Calculated properties

| crystal | space group | system | method | result |
|---|---|---|---|---|
| monoclinic zirconium trisulphide | P21/m, monoclinic | P replacing S, on the 2e position, fractional coordinates 0.03, 0.25, 0.83 | HSE06 hybrid DFT | (3+/2+) defect level above the top of the valence band 0.38 eV; (3+/2+) defect level below the bottom of the conduction band 1.60 eV; (2+/+) defect level above the top of the valence band 0.47 eV; (2+/+) defect level below the bottom of the conduction band 1.51 eV; (+/0) defect level above the top of the valence band 1.17 eV; (+/0) defect level below the bottom of the conduction band 0.81 eV |
| mazorite (tribasic barium phosphate) | - | H interstitial | r2SCAN with HSE06 band edges | (+/-) defect level above the top of the valence band 4.75 eV; (+/-) defect level below the bottom of the conduction band 2.25 eV |